First-principles data

Task: estimate the r²SCAN result for Heusler ScCu2Al.
Answer: logarithmic average phonon frequency ω_log 15.3 meV and λ_ep⟨(ħω)²⟩ with the r²SCAN functional 131 meV²

Q: What does GGA-PBEsol give for tetragonal BaIr2P2 [No. 139]?
A: The logarithmic average phonon frequency ω_log is 15.1 meV, the intrinsic London penetration depth is 57 nm, the superconducting coherence length in the clean limit is 248 nm, the Fermi-surface variation of the superconducting energy gap Δ is 46 % and the λ⟨ω²⟩ is 287 meV².

Task: estimate the GGA-PBEsol result for Ra2Pd2Ag [Immm].
Answer: logarithmic average phonon frequency ω_log 6.4 meV and λ⟨ω²⟩ 18 meV²

Task: estimate the GGA-PBEsol result for La2Au [Cmc21].
Answer: logarithmic average phonon frequency ω_log 7.3 meV, intrinsic London penetration depth 88 nm, superconducting coherence length in the clean limit 168 nm, Fermi-surface variation of the superconducting energy gap Δ 24 % and λ⟨ω²⟩ 48 meV²

Q: What does GGA-PBEsol give for B2 ScZn [No. 221]?
A: The logarithmic average phonon frequency ω_log is 16.2 meV and the λ⟨ω²⟩ is 131 meV².

Task: estimate the GGA-PBEsol result for Pb3InTe4 [Pm-3m].
Answer: logarithmic average phonon frequency ω_log 5.1 meV, intrinsic London penetration depth 161 nm, superconducting coherence length in the clean limit 29 nm, Fermi-surface variation of the superconducting energy gap Δ 12 % and λ⟨ω²⟩ 50 meV²

Q: What does GGA-PBEsol give for hexagonal YCuSn [No. 186]?
A: The logarithmic average phonon frequency ω_log is 14.7 meV and the λ⟨ω²⟩ is 22 meV².

Q: What does r²SCAN give for rhombohedral Ca2AgAl3 [No. 166]?
A: The logarithmic average phonon frequency ω_log is 21.2 meV, the r2SCAN London penetration depth λ_L in the clean limit is 46 nm, the clean-limit coherence length (r2SCAN) is 2479 nm and the λ_ep⟨(ħω)²⟩ with the r²SCAN functional is 220 meV².

Q: What does GGA-PBEsol give for hexagonal BaAuGe [No. 187]?
A: The logarithmic average phonon frequency ω_log is 7.5 meV, the intrinsic London penetration depth is 71 nm, the superconducting coherence length in the clean limit is 41 nm, the Fermi-surface variation of the superconducting energy gap Δ is 63 % and the λ⟨ω²⟩ is 93 meV².

Task: estimate the GGA-PBEsol result for hexagonal ReB3 [No. 187].
Answer: logarithmic average phonon frequency ω_log 41.6 meV and λ⟨ω²⟩ 1029 meV²

Task: estimate the GGA-PBEsol result for cubic Zr6PbBi [No. 200].
Answer: logarithmic average phonon frequency ω_log 10.4 meV, intrinsic London penetration depth 78 nm, superconducting coherence length in the clean limit 14 nm, Fermi-surface variation of the superconducting energy gap Δ 37 % and λ⟨ω²⟩ 217 meV²

Task: estimate the GGA-PBEsol result for orthorhombic BaPtGe2 [No. 63].
Answer: logarithmic average phonon frequency ω_log 10.7 meV, intrinsic London penetration depth 61 nm, superconducting coherence length in the clean limit 216 nm, Fermi-surface variation of the superconducting energy gap Δ 46 % and λ⟨ω²⟩ 106 meV²